## C8O4S2 (Pnnm)
HLE17 results
remark: doubtful
directionally averaged hole effective mass (harmonic mean): 1.884 m0

## C12H12N2Te2 (P-1), +3% uniaxial strain along [001], other dimensions held
r2SCAN+D3(BJ) results
remark: doubtful
directionally averaged hole effective mass (harmonic mean): 1.434 m0

## Pb₄GeTe₅ (I4)
GGA-PBEsol results
remark: doubtful
directionally averaged hole effective mass (harmonic mean): 0.138 m0

## CAuClSe (Cmcm), -1.5% biaxial strain in the (010) plane, other dimensions held
LDA results
directionally averaged hole effective mass (harmonic mean): 1.269 m0

## bromide of Millon's base (Hg₂NBr)
r²SCAN results
directionally averaged hole effective mass (harmonic mean): 0.797 m0

## Sr₂TeCl₂ (P3̄m1)
r2SCAN+rVV10 results
remark: doubtful
directionally averaged hole effective mass (harmonic mean): 0.817 m0

## potassium hexabromoplatinate (K₂PtBr₆) (P4/mnc), +1.5% biaxial strain in the (001) plane
GGA-PBEsol results
remark: doubtful
directionally averaged hole effective mass (harmonic mean): 1.096 m0

## C₆H₆I₂N₂O (P1̄)
r2SCAN+D3(BJ) results
remark: doubtful
directionally averaged hole effective mass (harmonic mean): 4.115 m0

## Ga4Al3As7 (P1)
mBJ results
directionally averaged hole effective mass (harmonic mean): 0.238 m0

## lanthanum zirconate pyrochlore, +1% biaxial strain in the (001) plane
HISS results
remark: doubtful
directionally averaged hole effective mass (harmonic mean): 0.827 m0

## germyl chloride (GeH₃Cl) (Cmc2₁), at 4 GPa
rev-vdW-DF2 results
remark: doubtful
directionally averaged hole effective mass (harmonic mean): 0.952 m0

## RbIn₃I₄ (Cmmm)
vdW-DF3-opt1 results
remark: doubtful
directionally averaged hole effective mass (harmonic mean): 0.243 m0

## BaCu₂TiS₄ (I222)
LDA results
directionally averaged hole effective mass (harmonic mean): 0.513 m0

## SnSeO (P31)
TASK results
directionally averaged hole effective mass (harmonic mean): 1.543 m0

## Cs₂ScI₅ (P4/mmm), -0.75% uniaxial strain along [001]
LAK results
remark: doubtful
directionally averaged hole effective mass (harmonic mean): 0.895 m0

## C₃Cl₃BrN₂S₃ (P2₁/m)
HSE06+D3(BJ) results
remark: doubtful
directionally averaged hole effective mass (harmonic mean): 4.691 m0

## Cu2NbVO6 (R3)
WC results
remark: doubtful
directionally averaged hole effective mass (harmonic mean): 3.021 m0

## Cu₃VS₃Te (R3m)
LDA results
directionally averaged hole effective mass (harmonic mean): 0.513 m0

## 3C-aluminum nitride, at 3 GPa
LDA results
remark: doubtful
directionally averaged hole effective mass (harmonic mean): 0.697 m0

## LiLa2FeO6 (R-3), -1% biaxial strain in the (11-20) plane
HSE results
remark: not the ground state
directionally averaged hole effective mass (harmonic mean): 1.496 m0
largest local magnetic moment (spin contribution): 2.695 Bohr magnetons
strain-induced change in total energy: 1.821 meV per atom
mean in-plane stress (negative in compression): -2.700 GPa

## alpha-tin(II) sulfide
GGA-PBEsol results
remark: doubtful: it relaxed to a cell whose proportions differ from the given one's by over 8%
directionally averaged hole effective mass (harmonic mean): 0.219 m0
experiment: hole mass 0.95 m_e (orthorhombic, density-of-states)

## CClN (I4mm), at 3 GPa
LDA results
directionally averaged hole effective mass (harmonic mean): 1.266 m0

## LiZrPtGa (F4̄3m)
rSCAN results
remark: doubtful
directionally averaged hole effective mass (harmonic mean): 0.727 m0

## C₄H₁₀F₄GeS₂ (P2₁/c)
HSE06+D3 results
remark: doubtful
directionally averaged hole effective mass (harmonic mean): 9.262 m0

## HfZr₂S₆ (C2/m)
r2SCAN+D3(BJ) results
directionally averaged hole effective mass (harmonic mean): 0.792 m0

## Mg₂Y₂O₅ (P6₃/mmc)
HSE results
remark: doubtful
directionally averaged hole effective mass (harmonic mean): 1.443 m0

## 3R-InAgO₂, +2.25% shear strain between [1-100] and [11-20]
r²SCAN results
remark: doubtful
directionally averaged hole effective mass (harmonic mean): 0.931 m0

## MgCdZnTe₃ (P6₃mc)
BLYP results
directionally averaged hole effective mass (harmonic mean): 0.252 m0

## tin monoselenide (SnSe) (P2₁/m), -1% uniaxial strain along [100]
HISS+SOC results
remark: doubtful
directionally averaged hole effective mass (harmonic mean): 0.148 m0
experiment: unstrained SnSe (orthorhombic, distorted NaCl, Pnma): hole mass 0.15 m_e

## Li₂BaAsP (I4mm)
SCAN results
directionally averaged hole effective mass (harmonic mean): 0.436 m0

## ordered CsTa₀.₇₅Nb₀.₂₅O₃ (Im3̄m)
GGA-PBEsol results
remark: doubtful
directionally averaged hole effective mass (harmonic mean): 0.575 m0

## Ge₂H₆Cl₅SeTa (Cmc2₁)
r2SCAN+D3(BJ) results
directionally averaged hole effective mass (harmonic mean): 5.359 m0